Simulation summary

Formula, Space group, Method, Calculated band gap [eV]
AuKTe, Pmma, hybrid DFT (HSE06), 1.25
Cd₂Ca₂P₂Te, R3̄m, G0W0 with spin-orbit coupling, 1.84
CuNa₂P, Cmcm, hybrid DFT (HSE06), 1.31
BaNiO3-type barium zirconium selenide, -, r2SCAN+rVV10, 0.00
HgNaBS₃, P6̄c2, r2SCAN+rVV10, 2.24
IrLaSrN₂, I4mm, DFT (r2SCAN), 0.00
magnesium chlorite, C2/m, hybrid DFT (HSE06), 3.49
RaHBr, Pnma, hybrid DFT (HSE06), 4.35
NiLuB₄, Cmmm, DFT (r2SCAN), 0.00
CdGeSiO₅, P2₁, hybrid DFT (HSE06), 4.40
MgK₂GeSe₄, I4̄2m, r2SCAN+rVV10, 2.33
cesium hexabromobismuthate(III), P4₂/m, DD-RSH-CAM with spin-orbit coupling, 4.45
ScAgRb₂F₆, Fm3̄m, hybrid DFT (HSE06), 5.20
Tl₄BS₃Br, Cm, DD-r2SCANH with spin-orbit coupling, 2.53
Rb7CaLu6F27, Immm, hybrid DFT (HSE06), 8.14
Si₃B₄O₁₂, I4̄3d, DFT (r2SCAN), 6.78